DFT results

At the r²SCAN+rVV10 level, the reaction Si-Si + H2S → Si-SH + H-Si of one molecule with one Si-Si bond in a-Si:H with 10 at.% H (H$_{12}$Si$_{108}$ model) (at one 2.45 Å bond picked for a low product, with the attacked Si bonded to 1 H and 3 Si, and the leaving Si to 4 Si at angles of 109°, 119° and 122° to the bond, before the molecule comes) (remark: a learned potential made the glass) shows a Bader charge of the attacked Si of 0.44 e and a Bader charge of the leaving Si of 0.04 e.